Calculated properties

| crystal | symmetry | system | method | remark | result |
|---|---|---|---|---|---|
| orthorhombic Sm3GaO6 | No. 36 | - | HSE06 | 4f levels left out | theoretical least direct gap 5.45 eV; theoretical band gap with spin-orbit coupling 5.29 eV |
| tetragonal MgGeAs2 | No. 122 | - | r²SCAN+rVV10 | - | density 4.20 g/cm³; energy above competing phases 13 meV/atom; cohesive energy 3.35 eV/atom |
| cubic SrCaAl4 | No. 216 | - | r2SCAN | - | spin polarisation of the current, negative for the minority spin 0.00 %; lowest plasma frequency of any direction 5.63 eV; highest plasma frequency of any direction 5.63 eV; resistivity times mean free path 12.7 10⁻¹⁶ Ω m²; resistivity times mean free path, along the best axis 12.7 10⁻¹⁶ Ω m²; resistivity times mean free path, along the worst axis 12.7 10⁻¹⁶ Ω m² |
| rhombohedral CaCu3MnRu3O12 | No. 148 | - | r2SCAN | - | shear modulus 104 GPa; Young's modulus 272 GPa |
| triclinic Al9Sb8N | No. 1 | - | r2SCAN | - | shear modulus 33 GPa; Young's modulus 83 GPa |
| hexagonal Ca6GaN5 | No. 193 | - | r²SCAN+rVV10 | - | formation energy -1.0 eV/atom |
| monoclinic double perovskite Sr2GdTaO6 | - | - | r2SCAN | - | shear modulus 75 GPa; Young's modulus 192 GPa |
| monoclinic MgZn2Se3 | No. 9 | - | DD-RSH-CAM with spin-orbit coupling | - | theoretical excess of the least direct gap over the band gap by DD-RSH-CAM 0.00 eV |
| tetragonal Zr4Cu3 | No. 139 | (107) facet | r2SCAN | - | work function 3.9 eV |
| MgCoSi2 | Cmcm | (010) surface | RPBE | on (010), O next to Mg, H to Mg and Si | barrier to splitting adsorbed H2O in RPBE 0.39 eV; transition-state energy for splitting H2O in RPBE -0.33 eV |
| tetragonal Ba3Ta4NbO15 | No. 127 | - | r2SCAN | - | volume 14 Å³/atom |
| monoclinic NaLiZnO2 | No. 12 | - | r2SCAN | - | formation energy -1.7 eV/atom |